First-principles data

With DFT (r2SCAN), we obtain for Ti4AuZn in P4/mmm, no. 123 a V/N of 16.5 Å³ per atom.

Calculations on Ce2PaS6 in Immm, no. 71 with DFT (r2SCAN) yield a V/N of 23.6 Å³ per atom.

With DFT (r2SCAN), we obtain for Yb2AmSbO6 in P21/c a V/N of 13.9 Å³ per atom.

Calculations on UO2(HSO4)2 in P21/c, no. 14 with DFT (r2SCAN) yield a V/N of 13.6 Å³ per atom.